Simulation summary

1. GaV (space group P2_1/m): DFT-r2SCAN (remark: With all its spins parallel, the crystal lies 120 meV per spin above this order in r2SCAN, which is far less than in the model. So its spins don't follow the model, and none of these values can be relied on) mean local plus induced spin moment per V atom 1.84 Bohr magnetons
2. VTi4SiSb2 (space group I4/mcm): DFT-r2SCAN d ln μ/d ln V of the magnetic moment μ 3.92, K 128 GPa
3. ZnEuGe (space group P6_3/mmc): DFT-r2SCAN (remark: metallic, and in good metals electrons carry most of the heat) ratio of bulk modulus to shear modulus 1.26, longitudinal wave velocity 4.04 km s⁻¹, sound velocity vT (shear mode) 2.51 km s⁻¹, vm 2.76 km s⁻¹, ΘD 290 K, minimum lattice thermal conductivity 0.63 W m⁻¹ K⁻¹
4. Ti4SiAsN2 (space group P-6m2): DFT-r2SCAN unscreened free-electron (Drude) plasma energy 4.04 eV, lowest unscreened intraband plasma energy over electric-field directions 2.91 eV, lowest plasmon frequency 16.53 eV, solar absorptance of an opaque sample 40 %, visible transmittance T_vis at a film thickness of 10 nm 20 %, width of the hyperbolic frequency range 0.00 eV
5. GaRbH2 (space group Pnma): DFT-r2SCAN pressure coefficient of the band gap dE_g/dP 178 meV/GPa, computed band-gap deformation potential dE_g/d ln V -2.95 eV, computed hydrostatic deformation potential of the lowest direct gap (dE/d ln V) -3.29 eV, K 16.5 GPa
6. ScKGeS4 (space group P2_1/m): r2SCAN+rVV10 shifted to the HSE06 gap long-wavelength refractive index 2.27, optical permittivity ε_opt 5.16, n at 589 nm 2.39, long-wavelength refractive-index anisotropy 0.142, 589 nm birefringence 0.181, optical absorption edge at 1 μm⁻¹ (direct transitions only) 3.10 eV
7. C21H12F3NO3 (space group P-1): r2SCAN+rVV10 ⟨q_Bader⟩(C) 0.26 e, ⟨q_Bader⟩(H) 0.13 e, ⟨q_Bader⟩(O) -1.20 e, ⟨q_Bader⟩(N) -1.34 e, ⟨q_Bader⟩(F) -0.68 e
8. Mn4InGaC2 (space group P-6m2): DFT-r2SCAN L* value 78, CIELAB a* (+ red, − green) -2, CIELAB b* 6, C* 6
9. VSnSe2 (space group P-6m2): DFT-r2SCAN formation energy -0.63 eV atom⁻¹
10. Sr7PoBr12 (space group R-3): r2SCAN+rVV10 ⟨q_Bader⟩(Sr) 1.58 e, ⟨q_Bader⟩(Po) -1.39 e, ⟨q_Bader⟩(Br) -0.80 e
11. Rb2NaScI6 (space group Fm-3m): r2SCAN+rVV10 shifted to the HSE06 gap optical absorption edge at 10 μm⁻¹ (direct transitions only) 3.77 eV, α_dir(589 nm) 0.00 per μm, ideal PCE at 0.5 μm absorber thickness (direct transitions only) 1.4 %
12. Sc8C3O (space group R-3m): DFT-r2SCAN width of the hyperbolic frequency range 0.02 eV, average interband ε₂ between 800 and 2500 nm 16
13. C14H12B2O4 (space group P21/c): r2SCAN+rVV10 E above hull 229 meV per atom, atomization energy per atom 5.38 eV atom⁻¹, calculated density 1.45 g/cm^3
14. MoTl6O12 (space group R-3): r2SCAN shifted to the HSE06 gap computed offset of the absorption onset above the band gap 0.46 eV, optical absorption edge at 10 μm⁻¹ (direct transitions only) 2.95 eV, α_dir(589 nm) 1.3 per μm, ideal PCE at 0.5 μm absorber thickness (direct transitions only) 18.7 %
15. MnCaP4O12 (space group C2/c): r2SCAN+U single-crystal elastic constant C11 74.6 GPa, single-crystal elastic constant C12 30.2 GPa, single-crystal elastic constant C13 28.7 GPa, single-crystal elastic constant C22 110 GPa, single-crystal elastic constant C23 51.3 GPa, single-crystal elastic constant C33 64.0 GPa
16. CaNiPd (space group Imma): DFT-r2SCAN spectral reflectance R(λ) at 450 nm 51 %, spectral reflectance R(λ) at 550 nm 53 %, spectral reflectance R(λ) at 633 nm 60 %, spectral reflectance R(λ) at 650 nm 60 %
17. GaAu4Ge (space group P2/m): DFT-r2SCAN average Bader volume per Au atom 20.1 Å^3, average Bader volume per Ga atom 13.0 Å^3, average Bader volume per Ge atom 15.0 Å^3
18. Ni23B6 (space group Fm-3m): DFT-r2SCAN modulus of rigidity (G) 96.8 GPa, E 256 GPa, transverse contraction ratio 0.32, calculated density 8.51 g/cm^3, K 239 GPa, universal anisotropy factor AU 0.03
19. La2Cu2Au3 (space group Cmcm): DFT-r2SCAN L* value 78, CIELAB a* (+ red, − green) 2, CIELAB b* 8, C* 8
20. Ni2S (space group C2/c): DFT-r2SCAN ⟨q_Bader⟩(Ni) 0.34 e, ⟨q_Bader⟩(S) -0.67 e
21. Zn2Pd3Ca (space group P6/mmm): DFT-r2SCAN plasma frequency ωp 5.44 eV, root-mean-square Fermi velocity 8.43 ×10⁵ m/s, resistivity–mean free path product (ρλ) 14.9 ×10⁻¹⁶ Ω m², lowest Drude plasma frequency 3.72 eV, largest intraband plasma frequency 7.82 eV, resistivity scaling figure of merit ρλ for the best axis 8.13 ×10⁻¹⁶ Ω m²
22. Cs2CeS3 (space group Cmcm): r2SCAN+rVV10 single-crystal elastic constant C11 29.8 GPa, single-crystal elastic constant C12 16.5 GPa, single-crystal elastic constant C13 9.5 GPa, single-crystal elastic constant C22 41.4 GPa, single-crystal elastic constant C23 19.0 GPa, single-crystal elastic constant C33 41.3 GPa
23. La3Pd3Au2 (space group P-62m): DFT-r2SCAN unscreened free-electron (Drude) plasma energy 3.05 eV, lowest unscreened intraband plasma energy over electric-field directions 2.71 eV, lowest plasmon frequency 10.08 eV, solar absorptance of an opaque sample 47 %, visible transmittance T_vis at a film thickness of 10 nm 39 %, width of the hyperbolic frequency range 0.00 eV
24. FeNb3P6O24 (space group R3): r2SCAN+U single-crystal elastic constant C11 148 GPa, single-crystal elastic constant C12 36.1 GPa, single-crystal elastic constant C13 51.5 GPa, single-crystal elastic constant C33 68.2 GPa, single-crystal elastic constant C44 51.3 GPa, single-crystal elastic constant C14 -10.2 GPa